DFT results

At the DFT-r2SCAN level, Sb on the Si site at the metastable configuration of the tetragonal MoSi2(110)/α-quartz SiO2(0001) coincidence interface, quartz O-terminated (most open Si site, solute density 1/1.59 nm⁻², coincidence cell 9:7, twist 19°, ε(SiO2) = 4.4%, 4%) (remark: not checked against measurements; an idealized interface, with no sites tried inside the SiO2; the partner has distorted; the clean interface may be only metastable; the host has moments that may be an artifact) shows a segregation energy from substitutional solution in the MoSi2 bulk (negative when the solute is bound) of -1.86 eV.
At the DFT-r2SCAN level, antisite arsenic on the gallium sublattice paired with magnesium replacing gallium in zincblende gallium monoarsenide [F-43m] (defect charge of -1) (remark: such values missed their lab check; one k-point can split like atoms by about 0.3 eV) shows an initial-state chemical shift of the arsenic 3d binding energy for one atom 1.5 Å from the centre of the defect, referenced to the perfect lattice of -0.32 eV, an initial-state chemical shift of the arsenic 3d binding energy for one atom 2.0 Å from the centre of the defect, referenced to the perfect lattice of 0.66 eV, an initial-state As 3d core-level binding-energy shift relative to the perfect crystal, averaged over 2 atoms 3.2 Å from the defect center of -0.21 eV, an initial-state As 3d core-level binding-energy shift relative to the perfect crystal, averaged over 2 atoms 3.3 Å from the defect center of -0.72 eV, an initial-state As 3d core-level binding-energy shift relative to the perfect crystal (single atom 4.4 Å from the defect center, lower value of the 2 inequivalent sites at that distance) of -0.69 eV and an initial-state As 3d core-level binding energy shift relative to the pristine crystal for an atom 4.4 Å from the defect center (higher value of 2 inequivalent site types at that distance) of -0.15 eV.
At the HSE06 (relaxed in HSE06) level, a substitutional fluorine impurity (F_O) in amorphous In-Ga-Zn-O of composition In:Ga:Zn = 3:1:1 (remark: a learned potential made the glass; not checked against measurements; a lower hop is often missed; one hop doesn't show how mobile it is) shows a standard deviation over sites of the lowest single-hop barrier for F migration, charge +1 of 0.70 eV.
According to HSE06 ΔSCF, an O atom (bonded to 3 Al at 1.80 to 1.90 Å; 2.9 Å from the defect's centre; 4.5 Å into the amorphous Al2O3 from the interface) at an O vacancy (charge 0; 1.9 Å into the amorphous Al2O3 from the interface) in a stack of a-Al2O3/β-Ga2O3(-201) (remark: atoms' shifts narrowly missed their lab check; one small model of the interface; the glass has partly ordered; includes this model's interface dipole) has an O 1s CLS vs. the mean O 1s line in pristine β-Ga2O3 of -0.98 eV.
According to r2SCAN+rVV10, a bilayer of GaSe-type Ga2SSe (S-Ga-Ga-Se from the bottom) in AbbA BaaB stacking (anion positions in capital letters, lowest atomic plane first) (remark: not checked against measurements) has an electrostatic potential of the top vacuum region relative to the bottom one of 421.6 mV and a transferred electron density Δn (bottom layer → top layer) of 0.29 ×10¹² cm⁻².
At the r2SCAN ΔSCF on r2SCAN+rVV10 geometries level, a C atom (bonded to 3 H and C; one of 5 alike) of intact adsorbed Ta(OEt)5 on surface-hydroxylated (0001) α-Al2O3 (areal density of bridging OH = 15.3 nm⁻²) (0.73 nm⁻² coverage) (remark: its lab check passed, but had no case like this) shows a C 1s binding energy (referenced to the vacuum level of the adsorbate-free surface, calibrated to one measured line) of 289.46 eV.
According to r2SCAN molecular dynamics, one impact of a neutral 15 eV Ar atom on p(2×2) asymmetric-dimer model of clean Ge(100) (0° off normal, aimed 0.1 Å from the uppermost Ge, initial line of flight 0.10 Å from top Ge and 1.87 Å from Ge at depth 1.6 Å, T_sub = 0 K, depth w.r.t. the uppermost host atom (+ below, − above)) (remark: one trajectory, not a mean) has a ΔE_pot at 1.3 fs of 0.00 eV, a ΔE_pot at 8.9 fs of 0.12 eV, a ΔE_pot at 16.7 fs of 0.89 eV, a ΔE_pot at 24.8 fs of 4.03 eV, a ΔE_pot at 33 fs of 9.46 eV and a ΔE_pot at 46.9 fs of 2.70 eV.
At the DFT-r2SCAN level, an O atom (bonded to 4 Zn; 2.88 Å from the defect) at two interstitial H from a split H2 (charge 0; as one H on metal and a hydroxyl; the metals nearest to either H are Zn at 1.6 Å, Zn at 2.4 Å, Zn at 2.5 Å, In at 2.6 Å and In at 2.7 Å) in amorphous In-Zn-O with In:Zn = 1:5 (remark: not checked against measurements; a learned potential made the glass; includes a lasting rearrangement of the glass; with the core hole its sign may differ) shows an O 1s binding energy shift in the initial-state approximation, relative to the O mean in the pristine film of -0.03 eV and an initial-state chemical shift of the O 1s XPS binding energy from the same atom's defect-free value of 0.04 eV.
According to PBEsol with a finer k-mesh on r2SCAN+rVV10 geometries, a wurtzite Al0.67Sc0.33N(0001) capacitor with short-circuited W(110) electrodes (8 cation planes thick, ordered alloy with zigzag chains of the rarer cation, bcc W strained to fit the film, abrupt single-domain model, with 1/3 N removed for each outermost cation at its top interface, at the top electrode) (remark: the same calculation in r2SCAN+rVV10 missed its lab check; includes any change in the interface's bonding) has an n-type Schottky barrier for P away from the electrode relative to P toward it of -0.17 eV.
At the DD-PBE0 on HSE06 geometries level, sulfur replacing oxygen paired with interstitial hydrogen in monoclinic hafnium(IV) oxide [P21/c] (charge 0, spin 1/2, on the O site with 3 Hf at a mean 2.08 Å, about C1 symmetry, nucleus: Hf with 6 O at 2.05 to 2.26 Å, 1 H at 2.36 Å and 1 S at 2.57 Å, 2.36 Å from the atom with the most spin) (remark: this charge is never the stable one; the isotropic part lacks core polarization) shows a ¹⁷⁷Hf Fermi contact hyperfine interaction of -8.45 MHz and a ¹⁷⁷Hf dipolar HFC A_dip (A∥ = A_iso + 2A_dip) of -0.64 MHz.
According to DFT-r2SCAN, a Ga atom (bonded to 4 O; 3.26 Å from the defect) at interstitial H (charge -1; as H on metal; nearest metals Ga at 1.7 Å, Zn at 1.7 Å, Zn at 2.7 Å, Ga at 3.3 Å and Ga at 3.3 Å) in amorphous InGaZnO4 (remark: not checked against measurements; a learned potential made the glass; usually not the lowest form at this charge; includes a lasting rearrangement of the glass; without the cell's charged background, about 0.2 eV higher per unit of positive charge; with the core hole its sign may differ) has a Ga 1s binding energy shift in the initial-state approximation, relative to the Ga mean in the pristine film of -0.17 eV and an initial-state chemical shift of the Ga 1s XPS binding energy from the same atom's defect-free value of -0.07 eV.
According to r2SCAN on HSE06 geometries, Be on Ga's site next to Ca on Ga's site in β-Ga2O3 [C2/m] (charge -1, spin 1/2, on the Ga site with 4 O at a mean 1.84 Å and the Ga site with 6 O at a mean 2.00 Å, about C1 symmetry, nucleus: O with 1 Be at 1.63 Å and 2 Ga at 1.84 to 1.93 Å, 2.41 Å from the atom with the most spin) (remark: in a test radical the isotropic part was over 25% off the all-electron value) has an a_iso(¹⁷O) of -26.3 MHz and an electron–nuclear dipolar coupling constant T for ¹⁷O (A∥ = A_iso + 2T) of -24.5 MHz.